Calculated properties

Na2ZnGeSe4 (space group Pc, No. 7) was studied in r2SCAN meta-GGA, where its Debye temperature from elastic wave velocities equals 167.7 K.
Within DFT (PBEsol), Zr2PtAl3 (space group Cmmm, No. 65) is found to have a Debye temperature from elastic wave velocities of 388.9 K.
Within DFT (PBEsol), PdAu2In (space group P4/mmm, No. 123) is found to have a Debye temperature from elastic wave velocities of 188.8 K.
Within optPBE-vdW, RuPtAl2 (space group P4/mmm, No. 123) is found to have a Debye temperature from elastic wave velocities of 434.1 K.
InSe (space group Pnnm, No. 58) was studied in DFT (PBEsol) (remark: doubtful: it relaxed to a cell whose proportions differ from the given one's by over 8%), where its Debye temperature from elastic wave velocities equals 198.1 K. When InSe (hexagonal) is measured, the Debye temperature is 190 K.
Within DFT (PBEsol), TiTa2B4 (space group Immm, No. 71) is found to have a Debye temperature from elastic wave velocities of 715.5 K.
Within DFT (PBEsol), Sc4As3Se (space group Cmmm) is found to have a Debye temperature from elastic wave velocities of 420.7 K.
Bi6WO12 (space group R-3, No. 148) was studied in DFT (PBEsol), where its Debye temperature from elastic wave velocities equals 250.4 K.
Sr3S2Se (space group P-3m1, No. 164) was studied in DFT (PBEsol), where its Debye temperature from elastic wave velocities equals 309.3 K.
Pb3CdSe3Te (space group R3m) was studied in DFT (PBEsol), where its Debye temperature from elastic wave velocities equals 181.0 K.
MgTeSe4 (space group P2/c, No. 13) was studied in DFT (PBEsol), where its Debye temperature from elastic wave velocities equals 166.3 K.
RbBe4As3 (space group P4/mmm, No. 123) was studied in DFT (PBEsol), where its Debye temperature from elastic wave velocities equals 365.9 K.
SnB2ZrS3O3 (space group P1) was studied in PBE0-1/3, where its Debye temperature from elastic wave velocities equals 301.9 K.
NbRhPtCu (space group I-4m2, No. 119) was studied in DFT (PBEsol), where its Debye temperature from elastic wave velocities equals 378.6 K.
Rb2AgIrCl6 (space group P-3m1, No. 164) was studied in DFT (PBEsol), where its Debye temperature from elastic wave velocities equals 120.6 K.
Within DFT (PBEsol), HfMoPt4 (space group Pmmm) is found to have a Debye temperature from elastic wave velocities of 328.3 K.
Within DFT (PBEsol), KLiMgSe2 (space group I-4m2, No. 119) is found to have a Debye temperature from elastic wave velocities of 219.6 K.
Within DFT (PBEsol), Al3BN2As2 (space group Cm, No. 8) is found to have a Debye temperature from elastic wave velocities of 545.6 K.
Within DFT (PBEsol), TaVRu2 (space group P4/mmm, No. 123) is found to have a Debye temperature from elastic wave velocities of 337.0 K.
Cu2Sc2S3Te (space group C2) was studied in PET-OMat-S (machine-learned potential), where its Debye temperature from elastic wave velocities equals 318.0 K.
Pb3SrO4 (space group Cmmm) was studied in optB88-vdW, where its Debye temperature from elastic wave velocities equals 292.9 K.
Within GFN1-xTB (tight binding), Ga2Al3P4As (space group Imm2) is found to have a Debye temperature from elastic wave velocities of 397.6 K.
Within DFT (PBEsol), HgZn4SSe4 (space group I-4m2) is found to have a Debye temperature from elastic wave velocities of 245.3 K.
Within DFT (PBEsol), ordered Ta0.75Nb0.25AsSe (space group Pm, No. 6) is found to have a Debye temperature from elastic wave velocities of 306.7 K.